formula  case  method  remark  result
dissociation of adsorbed O2 into 2 O adatoms on Ru(0001) with C2H5 preadsorbed at 5.9 nm⁻²  cell cross-section 1.02 nm^2  harmonic transition-state theory on r2SCAN+rVV10//rev-vdW-DF2  the same calculation in rev-vdW-DF2 missed its lab check on clean surfaces' barriers; an adsorbed state may be short-lived; no saddle was found on the path  log10 of the forward rate constant in s⁻¹ (200 °C) 13.0; log10 of the forward rate constant in s⁻¹ (300 °C) 13.1; log10 of the forward rate constant in s⁻¹ (400 °C) 13.1
the reaction MoCl* + H* → Mo* + HCl* on Mo(111)  -  harmonic transition-state theory on rev-vdW-DF2  this method missed its lab check on barriers; freeing the products takes more than this barrier; the saddle is mainly another motion than the bond's breaking; a reactant or product has no intact minimum  log10 of the forward rate constant in s⁻¹ (200 °C, per site at unit coverages) -13.3; log10 of the forward rate constant in s⁻¹ (300 °C, per site at unit coverages) -8.5; log10 of the forward rate constant in s⁻¹ (400 °C, per site at unit coverages) -5.1